DFT results

With DFT-r2SCAN, we obtain for a Zn atom (bonded to 4 O; 2.69 Å from the defect) at an O vacancy (charge +2; the missing O was bonded to 1 In and 2 Ga; nearest metals Ga at 2.4 Å, Zn at 2.7 Å, Ga at 2.7 Å, In at 2.8 Å and Zn at 2.8 Å) in InGaZnO4 quenched into the amorphous state at 3 K ps⁻¹ (remark: not checked against measurements; a learned potential made the glass; without the cell's charged background, about 0.2 eV higher per unit of positive charge; with the core hole its sign may differ) a Zn 1s BE shift (initial state only) vs. mean Zn BE of the defect-free film of 0.33 eV and an initial-state zinc 1s core-electron binding energy minus that of the same atom without the defect of 0.10 eV.